{"compound": "amorphous SiO2 with 4.1 OH/nm²", "system": "reaction O-H* + MoO2Cl2 → O-MoO2Cl* + HCl at a full inhibitor layer of butanoic acid (bound by nPrCOOH + OH* → C4H7O2* + H2O; 3.4 per nm²), supercell area of 1.45 nm²", "method": "r2SCAN+rVV10", "remark": "an unconfirmed saddle; one patch of a glass that a learned potential made; the slab has a lower form", "net Bader charge of the reacting O atom at the TS [e]": -1.45, "net Bader charge of the reacting H atom at the TS [e]": 0.48, "net Bader charge of the reacting Mo atom at the TS [e]": 2.58, "net Bader charge of the reacting Cl atom at the TS [e]": -0.48}
{"compound": "adsorbate-free (0001) surface of alpha-phase Al2O3", "system": "etch step SF4(g) → F (on 1 Al) + SF3 (near the surface, with no covalent bond to it), where the SF3 is held as a cation (SF4 breaking its S-F bond), in-plane cell area of 1.37 nm²", "method": "r2SCAN+rVV10", "remark": "charges from the smooth valence density", "net Bader charge on the O atom involved in the reaction at the transition state [e]": -1.50, "net Bader charge on the Al atom involved in the reaction at the transition state [e]": 2.49, "net Bader charge on the S atom involved in the reaction at the transition state [e]": 2.51, "net Bader charge on the F atom involved in the reaction at the transition state [e]": -0.79}